First-principles data

At the LAK with a full core hole on r2SCAN geometries level, an O atom (neighbours In at 2.12 Å (which has 5 O), In at 2.18 Å (5 O), In at 2.19 Å (5 O), In at 2.23 Å (6 O); 2.71 Å from the defect) at an O vacancy (charge +2; the missing O was bonded to 2 In, 1 Ga and 1 Zn; nearest metals In at 2.3 Å, In at 2.5 Å, Ga at 2.5 Å, Zn at 2.5 Å and In at 3.3 Å) in amorphous InGaZnO_x (In/Ga/Zn molar ratio 1/2/1) (1 eV broadening, energy scale calibrated to ZnO's measured peak) (remark: such values missed their lab check; a learned potential made the glass) shows an onset energy of the oxygen K-edge NEXAFS spectrum at the 0.25 Mb level of 531.26 eV, an intensity-weighted mean energy of the O K-edge absorption (528–548 eV) of 538.13 eV, a photon energy of the 1st of 3 absorption maxima at the oxygen K edge of 532.5 eV, an O K-edge absorption peak energy (2nd of 3 peaks) of 533.8 eV and an energy of the 3rd of 3 peaks in the O K-edge XAS spectrum of 541.1 eV.
According to rev-vdW-DF2, solid Zr(C8H14NO2)2(NEt2)2 (C8H14NO2 has SMILES COCCN=C(C)C=C(C)[O-]) (molecular crystal, space group P21/c, 4 formula units per primitive cell) (remark: this method missed its lab check on differences between like compounds; this functional's sublimation energies depend on the pseudopotentials) has an electronic energy change on sublimation (no vibrational terms) of 158.6 kJ/mol, a ΔH$_{sub}$(298 K) estimated as ΔE$_{static}$ − 2RT of 153.7 kJ/mol, an E(unrelaxed isolated molecule) − E(crystal per molecule) of 169.0 kJ/mol and a ΔE$_{relax}$ (isolated molecule, crystal geometry → optimized geometry) of -10.4 kJ/mol.
According to r²SCAN, an In atom (bonded to 5 O; 3.48 Å from the defect) at an O vacancy with one H 2.8 Å away (charge -1; as H on metal; the missing O was bonded to 4 In; the metals nearest to the vacant site are In at 1.8 Å, In at 2.1 Å, In at 2.1 Å, In at 2.6 Å and In at 3.7 Å) in amorphous In$_2$O$_3$ (a-In$_2$O$_3$) (remark: such values missed their lab check, which had only other elements; a learned potential made the glass; it may ionize in a larger cell; metals trap two of the electrons, and in HSE06 such forms are almost never as stable as charge +1) has a ¹¹⁵In nuclear quadrupole coupling constant (C_Q) of -226 MHz and an EFG asymmetry parameter η of 0.19.
At the HSE level, a calcium substitutional on yttrium paired with an interstitial hydrogen atom in bixbyite O$_3$Y$_2$ (in its lowest form at each charge) (remark: not checked against measurements) shows an Ω$_{rel}$ at q = 0 of 4.4 Å³, a min. slope of formation energy vs. (001) biaxial tensile strain across orientational variants of the defect, charge 0 of -64 meV/%, an upper bound over defect orientations of the formation energy change per unit tensile biaxial strain in the (001) plane, defect charge 0 of -12 meV/%, a lowest slope of formation energy vs. tensile strain among defect orientations, uniaxial stress along [110], charge 0 of -38 meV/% and a highest slope of formation energy vs. tensile strain among defect orientations, uniaxial stress along [110], charge 0 of 0 meV/%.
At the r2SCAN with HSE06 band edges level, a tungsten substitutional on zinc in ordered ZnSe$_{0.25}$S$_{0.75}$ (No. 215) (an ordered alloy, with the pure elements as reservoirs) (remark: not checked against measurements) shows a defect formation energy E^f for a mid-gap Fermi level of 4.06 eV and an equilibrium charge state for a mid-gap Fermi level of 2 e.
At the optB86b-vdW on r2SCAN geometries level, Ga migration by the vacancy mechanism in Ru2Al3 (I4/mmm) (on Ru's site, paired with a vacancy of Ru) (remark: the same calculation in r2SCAN missed its lab check; an upper bound) shows a Q at fixed vacancy concentration of 2.77 eV.
According to r2SCAN+rVV10, a loss peak (mostly the Si-O stretch of O bonded to Hf and Si) in the infrared difference spectrum (after less before, reacting groups only, field normal to the surface, 20 cm-1 line width) of the step O-HfCl3* + H2 → O-HfHCl2* + HCl (earlier: HfCl4 binds at O-H and loses Cl as HCl) on α-cristobalite SiO2(101) with 4.9 single silanols per nm² (1.6 nm² cell) (remark: not checked against measurements; the product may have lower forms) has an I$_{IR}$ lost per cell (one line of equal height) of 44 km/mol.
According to RPBE//rev-vdW-DF2, Al(CH$_3$)$_2$Cl$_2$ on the Al-terminated (10-11) surface of Ni$_2$Al$_3$ (remark: the same calculation in rev-vdW-DF2 missed its lab check) has a formation energy ΔE$_f$ with respect to solid aluminum and gaseous CH$_4$, HCl and H$_2$ of -2.22 eV.
At the r²SCAN level, polar o-phase HfO$_2$ (Pca21, No. 29) with anion-site fractions of 3.12% N and 3.12% H (stress-free, Hf32O60N2H2 cell, single domain, axis 1 the long one and 3 along the polarization as counted from fluorite) (remark: not checked against measurements) shows an elastic tensor component C$_{11}$ of 390 GPa, an elastic tensor component C$_{22}$ of 411 GPa, an elastic tensor component C$_{33}$ of 416 GPa, an elastic tensor component C$_{23}$ of 135 GPa, an elastic tensor component C$_{13}$ of 114 GPa and an elastic tensor component C$_{12}$ of 147 GPa.
According to r2SCAN+rVV10//rev-vdW-DF2, H$_2$O(ad) → OH(ad) + H(ad) on EtCp/Ir(211) (EtCp precoverage 1.6 × 10¹⁴ cm⁻²) (1.82 nm² cell) (remark: the same calculation in rev-vdW-DF2 missed its lab check on clean surfaces' barriers) has a reaction barrier measured from the adsorbed reactant of 0.57 eV and an E$_{TS}$ − E(separately adsorbed products) of 1.44 eV.
According to r2SCAN+rVV10, a slab model of the orthorhombic Pca21 ZrO$_2$ (011) surface (free-standing, 8 cation layers) (polar axis c, 1×2 cell, with 1 × (O²⁻ added on the positive face and O²⁻ taken off on the negative face) per 76 Å² cell) (remark: not checked against measurements; the bare film is only metastable) has a formation energy per surface charge pair, referenced to the bare film (negative values are favorable) of -1.459 eV and an IE shift vs. bare film (from bulk E$_v$, avg. of both faces) of 0.21 eV.
At the PBEsol on r2SCAN geometries level, the recoil ejection of AlF from the surface of initially adsorbate-free Al(111) slab with F added at an areal density of 1.2 nm⁻² (kick along the outward normal to the group AlF as a whole, which has 6 Al-Al bonds to the surface and whose Al lies 1.69 Å below the highest atom, 0.83 nm² cell at 0 K) (remark: the same calculation in r2SCAN missed its lab check on differences between elements' cohesive energies) shows an energy required to fully detach neutral AlF without re-optimisation of either fragment of 2.39 eV.
According to r2SCAN+rVV10, the reaction As-Se + HCl → As-Cl + H-Se of one molecule with one As-Se bond in amorphous As2Se3 (at one 2.42 Å bond picked for a low transition state, with the attacked As bonded to 3 Se, and the leaving Se to 2 As at an angle of 105° to the bond) (remark: a learned potential made the glass) has a ZPE correction to the energy of the reactant complex (relative to the isolated molecule and pristine glass) of 0.03 eV.
At the HSE level, a boron substitutional on silicon paired with a native carbon interstitial in 4H-CSi (No. 186) (in its lowest form at each charge) (remark: not checked against measurements) shows a ΔE$_f$ (q = -1, E$_F$ = E$_{VBM}$) at a hydrostatic volume change ΔV/V$_0$ = -1.5% of 42 meV, a ΔE$_f$ (q = -1, E$_F$ = E$_{VBM}$) at a hydrostatic volume change ΔV/V$_0$ = +1.5% of -43 meV, a formation enthalpy change of the defect in charge state -1 with -2% equibiaxial strain in the (001) plane, Fermi energy at the valence-band edge of -107 meV, a formation enthalpy change of the defect in charge state -1 with +2% equibiaxial strain in the (001) plane, Fermi energy at the valence-band edge of -150 meV, a change in defect formation energy at -1% strain under uniaxial stress along [100] for charge state -1, most favorable orientation, Fermi level at the VBM of -200 meV and a change in defect formation energy at +1% strain under uniaxial stress along [100] for charge state -1, most favorable orientation, Fermi level at the VBM of -113 meV.
At the r2SCAN with half a core hole level, an O atom (neighbours Ga at 1.86 Å (which has 4 O), In at 2.25 Å (4 O), Zn at 2.25 Å (4 O), In at 2.29 Å (6 O); 2.45 Å from the defect) at an O vacancy (charge 0; the missing O was bonded to 1 In, 1 Ga and 1 Zn; nearest metals Ga at 1.5 Å, In at 1.7 Å, Zn at 2.0 Å, Ga at 3.1 Å and Zn at 3.5 Å) in amorphous InGaZnO_x (In/Ga/Zn molar ratio 2/1/1) (remark: such values missed their lab check; a learned potential made the glass) shows an O K-edge NEXAFS onset shift referenced to the same atom without the defect of -0.11 eV and a centre-of-gravity shift of the O K-edge absorption spectrum with respect to the same atom in the defect-free cell of -0.22 eV.
According to optB88-vdW//rev-vdW-DF2, the elementary step SiClOC(CH$_3$)(CHC(CH$_3$)(O))* → SiOC(CH$_3$)(CHC(CH$_3$)(O))* + Cl* over the Co/Si-terminated CoSi$_2$(110) slab (remark: not checked against measurements) has an energy of reaction with all species adsorbed separately of 0.63 eV.
At the r²SCAN level, an interstitial argon atom in AlCTi$_2$ (No. 194) (most stable site, Ar next to 2 Ti and 3 Al, host Al displaced off the lattice sites) shows a nearest Ar–Ti separation of 2.35 angstrom, a nearest Ar–Al separation of 2.59 angstrom and an off-centre distance of argon from the closest ideal aluminum site (vacated) of 1.76 angstrom.
According to rev-vdW-DF2//r2SCAN+rVV10, the reaction Al(NH2)2* + F* → Al vacancy + AlF(NH2)2(g) at a top Al atom (originally bonded to 3 F and 3 O) on α-Al$_2$O$_3$(0001) slab with a fluorinated surface holding 10.2 F per nm² (in a rebuilt form of the surface, 1.37 nm² cell) (remark: not checked against measurements; the surface has many rebuilt forms, and lower ones may exist) has a ΔE$_{des}$ of the etch product of 5.73 eV.
At the rev-vdW-DF2 level, Hf(CpH)Cl2 adsorbed on Hf/N-terminated HfN(100) shows an adsorbate net charge from Bader charge analysis of -0.79 e, an adsorption-induced work function change at a coverage of one adsorbate per 1.03 nm² of 0.44 eV and a maximum harmonic vibrational wavenumber of the adsorbate of 3108 cm^-1.
According to optB86b-vdW on r2SCAN geometries, iron diffusion by exchange with a vacancy in MoP (No. 187) (on Mo's site, paired with a vacancy of Mo) has a Fe magnetic moment at the saddle point of 1.30 μB.
According to HISS, an interstitial nitrogen atom in ordered Hf$_{0.5}$Zr$_{0.5}$O$_2$ (No. 7) (net spin 0 μB at charge +3 and 1 μB at charge +2, in a metastable form at charge +3) (remark: this method missed its lab check) has an E(3+/2+) - E$_{VBM}$ of 1.49 eV and an E$_{CBM}$ - E(3+/2+) of 5.01 eV.
According to rev-vdW-DF2, the band of the Al-C stretch of CH3 bonded to Al and Ru (mixed with the Al-O stretch of O bonded to Al and three Ru; the higher in wavenumber of 2 such; one mode per cell) at the reacting site after the step AlMe3 → AlMe2* + Me* on (2×2)-O/Ru(0001), 0.25 ML in hcp hollow sites (1.0 nm² cell) (remark: the product may have lower forms) has a mean length of the bonds involved in the stretch of 2.004 angstrom.
According to optB88-vdW//rev-vdW-DF2, Al(acac)(CH$_3$)$_2$(ads) → Al(CH$_3$)$_2$(ads) + acac(ads) on Ni(111) (acac: acetylacetonate) (remark: the same calculation in rev-vdW-DF2 missed its lab check; DFT didn't follow the whole path) has an energy of the activated complex relative to the reactant in the gas phase of -0.48 eV.
At the harmonic transition-state theory on r2SCAN+rVV10//rev-vdW-DF2 level, MoOCl$_3$(ads) → MoCl$_3$(ads) + O(ads) on Si-terminated Mo$_5$Si$_3$(110) (remark: the same calculation in rev-vdW-DF2 missed its lab check on barriers; the barrier may be far too high, as the path may not begin at the reactant's lowest pose) shows a log10(k$_{rev}$/s⁻¹) at 300 °C, per site at unit coverages of -4.1 and a log₁₀ of the surface reaction probability per collision from the gas phase at 300 °C of 0.0.
At the r2SCAN-D4/SMD//B3LYP-D4 with no outer waters and a literature proton hydration energy level, the aqueous half-reaction [Cu(C6H5O3)(H2O)4]⁺ + e⁻ ⇌ [Cu(C6H5O3)(H2O)] + 3 H2O (ligand, in any protonation state: maltolate) (remark: the same calculation in ωB97M-V/SMD missed its lab check; the method's mean absolute error on like measurements is 0.26 V) shows a standard redox potential (vs. SHE) of -0.11 V.
According to PBEsol ΔSCF on r2SCAN geometries, a chlorine substitutional on tellurium paired with an indium substitutional on cadmium in CdTe (charge 0, atom: Cd with 1 Cl at 2.75 Å and 3 Te at 2.80 to 2.82 Å, 2.8 Å from the defect) (remark: such values missed their lab check, which had only other elements) has a ΔE$_B$(Cd 3d) relative to the perfect crystal of 0.25 eV.
At the LAK ΔSCF on r2SCAN geometries level, an In atom (neighbours O at 2.04, 2.12, 2.12, 2.19 and 2.19 Å; nearest metal Ga at 3.17 Å; 1.83 Å from the defect) at an O vacancy (charge +2; the missing O was bonded to 2 In and 2 Zn; nearest metals In at 1.8 Å, Zn at 2.0 Å, Zn at 2.3 Å, In at 3.0 Å and Ga at 3.3 Å) in amorphous InGaZnO_x (In/Ga/Zn molar ratio 2/3/1) (remark: not checked against measurements; a learned potential made the glass; without the cell's charged background, about 0.2 eV higher per unit of positive charge) shows an In 3d core-level binding energy shift relative to the In average in the defect-free film of -0.27 eV.
At the HSE level, In on Si's site next to Pt on Si's site in diamond cubic Si (Fd-3m) (net spin 1 μB at charge 0 and 0 μB at charge -1) (remark: such values missed their lab check) shows a reorganisation energy λ for q = 0, starting at the q = -1 equilibrium geometry of 0.15 eV, a HR factor, q = 0, starting at the q = -1 geometry of 11, a ħω_eff, charge state q = 0, along the 0/-1 configuration coordinate of 13 meV, a reorganisation energy λ for q = -1, starting at the q = 0 equilibrium geometry of 0.17 eV, a HR factor, q = -1, starting at the q = 0 geometry of 13 and a ħω_eff, charge state q = -1, along the 0/-1 configuration coordinate of 13 meV.
At the binary-encounter-Bethe (BEB) theory on G0W0 levels//ωB97X-D3(BJ) level, gaseous CF3CH2 (name: 2,2,2-trifluoroethyl radical) (remark: this method missed its lab check) shows a σ$_{max}$ (total electron-impact ionization) of 7.45 Å².
At the r2SCAN + transition-state theory with a kT/h prefactor level, a near-interface Ge dangling bond with three O back-bonds at GeO$_2$/Ge(001) (3.7 Å into the amorphous GeO2 from interface 2, total charge 0, reaction: Ge• + H2O → Ge-OH + H) (remark: one path at one site in one model; the released atom ends up bonded, not free; not checked against measurements) shows a decadic logarithm of the ZPVE-corrected rate constant of the reverse reaction in s⁻¹ at 125 °C of -5.7 and a decadic logarithm of the ZPVE-corrected rate constant of the reverse reaction in s⁻¹ at 400 °C of 2.1.
At the PBEsol ΔSCF on r2SCAN+rVV10 geometries level, a surface O atom (bonded to H and Ga, and to Hf of the adsorbate; donating an H bond to O; level with the adsorbate-free surface's top heavy atom) beside reacted Hf(NMe2)4 (split into C6H18HfN3 (on O) and C2H7N (with H from the slab, with no bond to the surface)) on (OH + H)/GaN(10-10) (one Ga-OH bond per top Ga, one N-H bond per top N) (coverage 1.01 per nm²) (remark: its lab check passed, but had no case like this; other products may be lower) shows an O 1s core ionization energy (relative to the vacuum level of the surface with no adsorbate, calibrated using one experimental peak) of 536.53 eV.
At the r²SCAN level, a palladium substitutional on titanium in rutile O$_2$Ti (No. 136) (net spin 0 μB at charge 0 and 1 μB at charge -1) (remark: depends on the cell's size; the host also self-traps holes; such barriers missed their lab check, and real ones can be far lower) shows a classical hole capture barrier at charge -1 from the configuration coordinate diagram of 0.08 eV and a Marcus-theory energy barrier to hole capture, initial charge -1 of 0.10 eV.